First-principles data

We ran r2SCAN+rVV10 with HSE06 band edges on a MgI₂/WTeSe heterobilayer and found that its CBM of MgI₂ relative to WTeSe is 1.39 eV.
We ran r2SCAN+rVV10 with HSE06 band edges on a GaS/MoSTe heterobilayer and found that its CBM of GaS relative to MoSTe is -0.261 eV.
We ran r2SCAN+rVV10 with HSE06 band edges on a CdCl₂/ZrNI heterobilayer and found that its CBM of CdCl₂ relative to ZrNI is 0.636 eV.
We ran r2SCAN+rVV10 with HSE06 band edges on a MoTe₂/WTe₂ heterobilayer and found that its CBM of MoTe₂ relative to WTe₂ is -0.0909 eV.
We ran r2SCAN+rVV10 with HSE06 band edges on a SnS/InSe heterobilayer and found that its CBM of SnS relative to InSe is 1.06 eV.
When a MgPSe₃/MoSeS heterobilayer is calculated with r2SCAN+rVV10 with HSE06 band edges, the CBM of MgPSe₃ relative to MoSeS is 0.785 eV.
We ran r2SCAN+rVV10 with HSE06 band edges on a LaOBr/BiBrTe heterobilayer and found that its CBM of LaOBr relative to BiBrTe is 2.11 eV.
We ran r2SCAN+rVV10 with HSE06 band edges on CdPSe3 on SnS2 and found that its CBM of CdPSe₃ relative to SnS₂ is 1.05 eV.
When a MgI₂/Bi₂Te₂S heterobilayer is calculated with r2SCAN+rVV10 with HSE06 band edges, the CBM of MgI₂ relative to Bi₂Te₂S is 2.38 eV.
We ran r2SCAN+rVV10 with HSE06 band edges on a GaS/PtTeS heterobilayer and found that its CBM of GaS relative to PtTeS is 1.67 eV.
We ran r2SCAN+rVV10 with HSE06 band edges on a GeS/PdS₂ heterobilayer and found that its CBM of GeS relative to PdS₂ is 0.817 eV.
We ran r2SCAN+rVV10 with HSE06 band edges on a WSe₂/HfSSe heterobilayer and found that its CBM of WSe₂ relative to HfSSe is 1.24 eV.
We ran r2SCAN+rVV10 with HSE06 band edges on an In2Se3-oct/BiITe heterobilayer and found that its CBM of In₂Se₃-oct relative to BiITe is -0.653 eV.
When a PbI₂/PtSTe heterobilayer is calculated with r2SCAN+rVV10 with HSE06 band edges, the CBM of PbI₂ relative to PtSTe is -0.511 eV.
We ran r2SCAN+rVV10 with HSE06 band edges on WTeSe on WSSe and found that its CBM of WTeSe relative to WSSe is -0.568 eV.
When a MoSSe/MoTeSe heterobilayer is calculated with r2SCAN+rVV10 with HSE06 band edges, the CBM of MoSSe relative to MoTeSe is 0.510 eV.
When a ScOBr/ZrSSe heterobilayer is calculated with r2SCAN+rVV10 with HSE06 band edges, the CBM of ScOBr relative to ZrSSe is 1.69 eV.
We ran r2SCAN+rVV10 with HSE06 band edges on an AlOCl/HfS₂ heterobilayer and found that its CBM of AlOCl relative to HfS₂ is 3.51 eV.
When In2Se3-tet on PbBi2Te4 is calculated with r2SCAN+rVV10 with HSE06 band edges, the CBM of In₂Se₃-tet relative to PbBi₂Te₄ is 0.988 eV.
We ran r2SCAN+rVV10 with HSE06 band edges on a WS₂/Mo₀.₅W₀.₅S₂ heterobilayer and found that its CBM of WS₂ relative to Mo₀.₅W₀.₅S₂ is 0.191 eV.
We ran r2SCAN+rVV10 with HSE06 band edges on a BN/PbFI heterobilayer and found that its CBM of BN relative to PbFI is 3.10 eV.
When a CdCl₂/HfSSe heterobilayer is calculated with r2SCAN+rVV10 with HSE06 band edges, the CBM of CdCl₂ relative to HfSSe is 1.27 eV.
When a BiOCl/In2Se3-tet heterobilayer is calculated with r2SCAN+rVV10 with HSE06 band edges, the CBM of BiOCl relative to In₂Se₃-tet is -0.686 eV.
When a MoS₂/ZrNBr heterobilayer is calculated with r2SCAN+rVV10 with HSE06 band edges, the CBM of MoS₂ relative to ZrNBr is 0.258 eV.
When an In2Se3-oct/SnS heterobilayer is calculated with r2SCAN+rVV10 with HSE06 band edges (remark: unreliable, as it has next to no gap), the CBM of In₂Se₃-oct relative to SnS is -1.70 eV.
We ran r2SCAN+rVV10 with HSE06 band edges on a CdCl₂/arsenene heterobilayer and found that its CBM of CdCl₂ relative to arsenene is 0.0193 eV.
When PtTeS on WSe2 is calculated with r2SCAN+rVV10 with HSE06 band edges (remark: unreliable, as it has next to no gap), the CBM of PtTeS relative to WSe₂ is -1.54 eV.
When PtTeS on MoTe2 is calculated with r2SCAN+rVV10 with HSE06 band edges (remark: unreliable, as it has next to no gap), the CBM of PtTeS relative to MoTe₂ is -1.16 eV.
When a Mo₀.₅W₀.₅Te₂/WSTe heterobilayer is calculated with r2SCAN+rVV10 with HSE06 band edges, the CBM of Mo₀.₅W₀.₅Te₂ relative to WSTe is -0.626 eV.
We ran r2SCAN+rVV10 with HSE06 band edges on a MgBr₂/MoSTe heterobilayer and found that its CBM of MgBr₂ relative to MoSTe is 1.07 eV.
When WSeTe on PbI2 is calculated with r2SCAN+rVV10 with HSE06 band edges, the CBM of WSeTe relative to PbI₂ is 1.08 eV.
When an In2Se3-oct/PtO₂ heterobilayer is calculated with r2SCAN+rVV10 with HSE06 band edges, the CBM of In₂Se₃-oct relative to PtO₂ is -0.718 eV.